{"compound": "CdGa₄As₄S", "space_group": "R3m, rhombohedral", "system": "(112̄3)-oriented surface", "method": "r2SCAN", "remark": "may be polar", "surface formation energy [J m⁻²]": 0.81}
{"compound": "scheelite-type ThGeO₄", "system": "(112)-oriented surface", "method": "r2SCAN", "surface formation energy [J m⁻²]": 1.19}
{"compound": "CsCl-type ScIr", "system": "(100)-oriented surface", "method": "PBEsol", "surface formation energy [J m⁻²]": 2.45}
{"compound": "ThNi2Si2", "space_group": "I4/mmm", "system": "(102) surface, no spin", "method": "r2SCAN", "surface formation energy [J m⁻²]": 1.70}
{"compound": "YCu₆In₆", "space_group": "Immm, orthorhombic", "system": "(101)-oriented surface", "method": "r2SCAN", "surface formation energy [J m⁻²]": 1.04}
{"compound": "Ni₈ZnSi₂", "space_group": "Immm, orthorhombic", "system": "(123)-oriented surface, spin polarization neglected", "method": "r2SCAN", "surface formation energy [J m⁻²]": 2.02}
{"compound": "MgZn₃Te₄", "space_group": "I4̄2m, tetragonal", "system": "(103)-oriented surface", "method": "r2SCAN+rVV10", "surface formation energy [J m⁻²]": 0.60}
{"compound": "NaInS₂", "space_group": "R3̄m, rhombohedral", "system": "(101̄4)-oriented surface", "method": "r2SCAN", "surface formation energy [J m⁻²]": 0.34}